crystal; space group; case; method; remark; result
fcc Cu(111) with one substitutional Si atom per cell in its top layer; -; surface unit cell of area 89 Å²; r2SCAN meta-GGA; not checked against measurements; "k∥-conserving fraction of electron reflection 0.55; interband share of electron reflection 0.00"
clean surface of InGaZnO4 in the amorphous phase; -; "C atom (in C9H17N2Zr; bonded to 3 H and N; one of 4 alike) of reacted ZrCp(NMe2)3 (split into C9H17N2Zr (on O and Zn) and C2H6N (on Ga)), surface coverage 0.86 nm⁻²"; HSE06 ΔSCF on r²SCAN+rVV10 geometries; "its lab check passed, but had no case like this; one small patch, and a learned potential made the glass; other products may be lower"; C 1s XPS binding energy referred to the vacuum level of the surface before adsorption and calibrated to a single measured peak 291.72 eV
C; Fd-3m; O on C's site next to a vacancy of C, charge 0, spin 1, about C3v symmetry; DD-PBE0 on HSE06 geometries; -; "integrated spin density summed over all C sites 1.99 electrons; integrated spin density summed over all O sites 0.01 electrons"
first transition state in the aqueous cleavage of the Si-H bond of Si(GeH3)2(OH)-H (a cluster model of SiGe) by HF; -; "3 further explicit waters, etchant at 1 mol/L, associative path; at this point: Si-F forms and 2 H transfers"; B3LYP-D4/C-PCM; -; "Si–H(leaving group) distance 1.481 angstrom; magnitude of the imaginary wavenumber 537 cm^-1; length of the forming Si–F bond 2.001 angstrom; angle between the forming bond and the leaving-group bond 82 deg"
the reaction CNH2* → NH2* + C* on Ru(10-15); -; -; harmonic transition-state theory on RPBE//rev-vdW-DF2; -; "log10 k_fwd (s⁻¹) at 200 °C 3.6; log10 k_fwd (s⁻¹) at 300 °C 5.4; log10 k_fwd (s⁻¹) at 400 °C 6.6; lg(k_rev/s⁻¹) at 300 °C, site-normalised, unit coverages -1.9"
an α-In2Se3-type monolayer of In2S3; -; relaxed from a polar start, fourfold metal below and sixfold above; DFT (PBEsol); "not checked against measurements; another form is lower than the polar one"; "VBM relative to the vacuum level above -7.025 eV; E_CBM − E_vac (top side) -5.846 eV"
hydroxylated α-cristobalite SiO2(101) (single silanols, 4.9 OH/nm²); -; "surface O atom (bonded to Si, and to Hf of the adsorbate; 0.1 Å above the adsorbate-free surface's top heavy atom) beside the adsorbed product of the step O-Hf(MeCp)2(OMe)* + NH3 → O-Hf(MeCp)2(NH2)* + MeOH (earlier: Hf(MeCp)2Me(OMe) binds at O-H and loses Me as CH4), surface coverage 0.61 nm⁻²"; r²SCAN on r²SCAN+rVV10 geometries; the product may have lower forms; "Q_Bader of O (ground state) -1.47 e; atoms-in-molecules (AIM) charge on O with the core vacancy present and its charge counted -0.84 e"
the reaction Al(C2H5)F2* → Al(C2H5)F* + F* on Al/Ni-terminated NiAl(110); -; -; rev-vdW-DF2; "this method missed its lab check; the top lies below the separated reactants or products"; "barrier height from the adsorbed reactant to the transition state 0.69 eV; transition-state level on the energy profile, with the gas-phase reactant as zero -1.13 eV"
adsorbate-free W(110); -; "N atom (bonded to 3 C, and to W of the surface; one of 2 alike) of intact adsorbed 1,3-dimethylimidazol-2-ylidene, surface coverage 0.88 nm⁻²"; r²SCAN ΔSCF on r²SCAN+rVV10 geometries; not checked against measurements; "core-level N 1s binding-energy shift (relative to N bonded to 3 C in gaseous IMe, after adding the adsorbate-free surface's work function) -0.72 eV; initial-state part of the N 1s shift (relative to N bonded to 3 C in gaseous IMe, after adding the adsorbate-free surface's work function) 2.06 eV; final-state (screening) part of the N 1s shift (relative to N bonded to 3 C in gaseous IMe, after adding the adsorbate-free surface's work function) -2.78 eV"
monoclinic HfO2; P21/c; interstitial Ru, net spin 1 μB at charge +3 and 2 μB at charge +2; DD-r²SCAN; "a lower electronic state was found; the spin is unsure; the host also self-traps holes; such values missed their lab check"; emission linewidth at 0 K for hole capture by the +2 charge state 0.44 eV
Ti(CH3NCH2) on Si/Ti-terminated Ti5Si3(0001); -; -; RPBE//rev-vdW-DF2; "the same calculation in rev-vdW-DF2 missed its lab check; its magnetic state may differ from rev-vdW-DF2's"; energy of formation from Ti(s), CH4(g), NH3(g) and H2(g) 1.26 eV
N adatom on Mo(110) precovered with 5.3 CN per nm²; -; 1.12 nm² of surface per periodic cell; optB88-vdW//rev-vdW-DF2; "the same calculation in rev-vdW-DF2 missed its lab check on clean surfaces; the layer rearranges into a higher form than its reference, and a lower one may exist"; "E_f (vs. NH3(g), H2(g)) -0.54 eV; change in E_ads with respect to the pristine surface (positive = less strongly bound) 0.47 eV"
clean α-Al2O3(0001) surface; -; etch step SF4(g) → F (on 1 Al) + SF3 (near the surface, with no covalent bond to it), where the SF3 is held as a cation (SF4 breaking its S-F bond), computational cell spanning 1.37 nm² in the surface plane; r²SCAN+rVV10; -; "zero-point correction to the activation barrier (from the start of the path) 0.00 eV; zero-point energy correction to the TS energy with respect to the isolated reactants 0.02 eV; ZPE correction to ΔE_rxn (product relative to separated reactants) 0.03 eV"
zircon-type hafnium silicate; -; P_{Si}–H_{i} complex, most stable configuration of each charge state; DD-r²SCAN; not checked against measurements; "lowest eigenvalue of the elastic dipole tensor in charge state -2, with the Fermi level at the VBM (positive for lattice expansion) 3.2 eV; P2 (principal elastic dipole components ordered P1 ≤ P2 ≤ P3, positive = expansive), q = -2, EF = E_VBM 8.8 eV; largest eigenvalue of the defect force-dipole tensor at charge -2, with the Fermi level at the valence band edge (positive when the defect expands the lattice) 25.2 eV"
bare TiN(100) versus amorphous SiO2 with 4.1 OH per nm²; -; "initial uptake of MoCl5 after the inhibitor aniline (100 Pa; a layer with a one-molecule gap in each cell wherever it stays), precursor at 10 Pa"; transition-state theory on r²SCAN+rVV10 (no better than guessing on published processes); "this method missed its lab check on sticking probabilities; first steps on ideal surfaces, not a film's selectivity; one patch of a glass that a learned potential made; the slab has a lower form; this approach missed its lab check on selectivity; uptake on SiO2 may be too low; uptake on TiN(100) is rough"; "decades of uptake selectivity, TiN(100) over SiO2, at 250 °C 1.0; decades of uptake selectivity, TiN(100) over SiO2, at 400 °C 1.8; decades of uptake selectivity, TiN(100) over SiO2, at 550 °C 2.2"
gaseous ZnCl2(OMe2); -; name: dichloro(dimethyl ether)zinc; binary-encounter-Bethe (BEB) theory on Hartree-Fock orbitals with an ωB97M-V threshold; not checked against measurements; "Maxwellian electron-impact ionization rate coefficient at Te = 2 eV 2.8e-16 m³/s; Maxwellian electron-impact ionization rate coefficient at Te = 3 eV 2.6e-15 m³/s; Maxwellian electron-impact ionization rate coefficient at Te = 5 eV 1.9e-14 m³/s; Maxwellian electron-impact ionization rate coefficient at Te = 10 eV 1e-13 m³/s"
In-Ga-Zn oxide (amorphous, 1:1:4 metal atomic ratio); -; "Zn atom (bonded to 4 O; to 5 O without the defect; 1.99 Å from the defect) at an O vacancy (charge +2; the missing O was bonded to 1 In and 3 Zn; nearest metals Zn at 2.0 Å, Zn at 2.3 Å, In at 2.4 Å, Zn at 2.6 Å and Zn at 3.3 Å)"; HSE06 on r²SCAN geometries; "such values missed their lab check; a learned potential made the glass"; ⁶⁷Zn quadrupole coupling C_Q (eQV_zz/h) 14.5 MHz
amorphous TiO2 with 4.1 OH per nm²; -; "reaction O-H* + HfCl4 → O-HfCl3* + HCl at a full inhibitor layer of (dimethylamino)trimethylsilane (bound by SiMe3(NMe2) + H* → SiC3H9* + C2H7N; 3.4 per nm²), less one molecule per cell,, 1.46 nm² cell, gas at 10 Pa"; transition-state theory on r²SCAN+rVV10; "not checked against measurements; one patch of a glass that a learned potential made; with estimated vibrations"; "log10(r_net / s⁻¹) per site at 150 °C, competing reactions neglected 2.0; log10(r_net / s⁻¹) per site at 250 °C, competing reactions neglected 3.8; log10(r_net / s⁻¹) per site at 350 °C, competing reactions neglected 4.0"
decomposition of adsorbed SiCl3N(C(CH3)(NCH(CH3)2))(CH(CH3)2) to adsorbed SiCl2N(C(CH3)(NCH(CH3)2))(CH(CH3)2) and an adsorbed chlorine atom on the Co/Si-terminated (100) surface of CoSi; -; -; harmonic transition-state theory on optB88-vdW//rev-vdW-DF2; the same calculation in rev-vdW-DF2 missed its lab check on barriers; "lg(k_rev/s⁻¹) at 300 °C, site-normalised, unit coverages -5.5; log10 of the reactive sticking coefficient at 300 °C -1.2"
first intermediate in the aqueous cleavage of the Si-H bond of Si(GeH3)(SiH3)(OH)-H (a cluster model of SiGe) by F⁻; -; "3 further explicit waters, etchant at 1 mol/L, associative path; at this point: adduct"; ωB97M-V/SMD//B3LYP-D4; -; "Wiberg bond index of the Si–H bond to the leaving group 0.86; IAO partial charge of the central Si 0.96 e; intrinsic atomic orbital (IAO) charge of the departing hydrogen -0.20 e; Wiberg bond index of the newly formed Si–F bond 0.37"
gaseous MoCp; -; name: (cyclopentadienyl)molybdenum; binary-encounter-Bethe (BEB) theory on Hartree-Fock orbitals with an ωB97M-V threshold; "not checked against measurements; Hartree-Fock's electronic state may differ from DFT's"; "σ_ion (total, electron impact, 50 eV) 16.0 Å²; σ_ion (total, electron impact, 70 eV) 16.5 Å²; σ_ion (total, electron impact, 100 eV) 15.9 Å²; σ_ion (total, electron impact, 200 eV) 12.4 Å²; σ_ion (total, electron impact, 500 eV) 7.25 Å²; σ_ion (total, electron impact, 1000 eV) 4.39 Å²"
gaseous [InBr3]2; -; name: indium tribromide dimer; B2GP-PLYP-D3(BJ)//ωB97X-D3(BJ); not checked against measurements; "ionisation energy (vertical) 10.69 eV; adiabatic ionization energy (rearranged cation) 9.64 eV; vertical electron affinity EA_v 1.55 eV; EA_adiab 2.70 eV; vertical electron detachment energy of the anion 4.12 eV"
adsorbate-free Rh(111); -; "C atom (bonded to 3 H and N; one of 8 alike) of intact adsorbed Sn(NMe2)4, surface coverage 1.01 nm⁻²"; RPBE ΔSCF on r²SCAN+rVV10 geometries; "not checked against measurements; partly dissociated, with a bond stretched by over 18%; at best metastable, as a reacted form is lower; the hole is probably overscreened in this small cell; a charge-transfer final state, so the main line may lie higher"; C 1s BE shift vs. C bonded to 3 H and N in Sn(NMe2)4(g) (WF of adsorbate-free surface added) -0.74 eV
Pca2₁ Hf0.5Zr0.5O2 with 6.25% Gd on cation sites, compensated by vacancies on 1.56% of O sites; -; film constrained in plane to the (111) net of the polar phase, biaxially strained by -1%, own lowest-energy orientation, alloy modeled by one Hf15Zr15Gd2O63 SQS; r²SCAN+rVV10; not checked against measurements; "short lattice constant of the pseudocubic cell 5.043 angstrom; second-longest pseudocubic lattice parameter 5.087 angstrom; largest of the three pseudocubic cell lengths 5.240 angstrom"